Computed values

Crystal, Symmetry, System, Functional, Remark, Result, observed
half-Heusler LiInSn, F-43m, "(110) surface, 9.4 Å film", GGA-PBEsol, -, computed bandgap energy 0.0 eV, -
Sn3S2Se4, C2/m, "two-dimensional crystal, 2 layers", HSE06@PBE, -, E_vac − E_VBM 6.4 eV, -
TiFeCl6, R3, "sheet, 1 layer", r²SCAN+rVV10, -, magnetization M 0.5 μB/atom, -
Li2Pd2PtSN8, C2/m, -, r²SCAN, -, ΔEf 0.8 eV atom⁻¹, -
KNa2AuO2, Pnnm, -, MACE-MPA-0 (machine-learned potential), -, ΔEf -1.2 eV atom⁻¹, -
LiB4Ge, Pmmm, "Li-site Zn, 1 in 4", PET-OMat-S (machine-learned potential), -, substitution energy E_sub 1.3 eV, -
matlockite-type BaFCl, P4/nmm, "Cl-site Se, 1 in 8", GGA-PBEsol, -, total spin moment ms of the cell 0.998 μ_B; maximum local spin moment 0.484 μ_B, -
ScNi2, Fd-3m, "neutral Ni-on-Sc antisite, 24-atom cell, Ni-rich", r²SCAN, -, E_f -0.4 eV, -
NbMn, Cmmm, "(010) surface, 6.7 Å film", LDA, doubtful: it includes the strain energy of another functional's geometry, E_surf 2.6 J/m², -
WSSe, P-6m2, "neutral Se-site vacancy, 24-atom cell, from the pure elements", LDA, doubtful: it includes the strain energy of another functional's geometry, E_f 3.0 eV, -
WSe2, -, "neutral W-on-Se antisite in a sheet, 36-atom cell", HSE, doubtful, E_vac − E_CBM 4.1 eV, -
rutile TiO2, -, -, HSEsol, -, computed widest gap in the density of states around EF 3.327 eV; computed occupied-unoccupied gap 3.327 eV, "band gap 3.0 eV (rutile, bulk)"
Hf2ZrSe3Te3, P3m1, "neutral Hf vacancy (site 2 of 2), 36-atom cell", PBE+D3(BJ), -, density of electronic states g(E) within roughly 0.4 eV on either side of the Fermi level 0.290 states/eV per atom, -
HfZrTi2Mo2N6, Pm, -, r²SCAN, -, Zr–neighbour distance averaged over the 6 closest atoms 2.221 Å; Hf–neighbour distance averaged over the 6 closest atoms 2.187 Å, -
IrRhPt6, P-6m2, "neutral O at an interstitial site, 24-atom cell, from the pure elements", GGA-PBE, doubtful: it includes the strain energy of another functional's geometry, E_f 2.0 eV, -
Al4CO4, Cmc21, "O-site N (site 3 of 3), 1 in 16", SevenNet-l3i5 (machine-learned potential), -, substitution energy E_sub 4.1 eV, -
La2Cu2Cd, Cmmm, "(100) surface, 4.3 Å film", GGA-PBE, -, work function 3.1 eV, -
Bi2Sb2SeTe4S, -, sheet, PBE0@PBE, doubtful, E_vac − E_CBM 4.4 eV, -
AgLiCl2, R-3m, "(10-10) surface, 5.4 Å film", HSE06@PBE, -, E_vac − E_CBM 3.1 eV, -
GaAlP2, P3m1, -, LDA, -, unit-cell edge length a 3.820 Å; c lattice constant 18.89 Å, -
RhPt, R-3m, -, GGA-PBE, doubtful: it includes the strain energy of another functional's geometry, ΔEf 0.0 eV atom⁻¹, -
Cd9Zn2HgS12, Cm, -, LDA, -, computed bandgap energy 0.8 eV, -
PbZnO2, P21/m, "(010) surface, 9.2 Å film", r²SCAN, -, mean NN distance 1.966 Å; geometric slab thickness excluding atomic radii 6.857 Å; closest atom–atom distance 1.793 Å, -
hexagonal ZnSe, -, "(10-10) surface, 10.5 Å film", HSE06+D3(BJ), -, computed direct band gap 2.698 eV, "bulk ZnSe (wurtzite, P63mc): band gap 2.8 eV (300 K, direct)"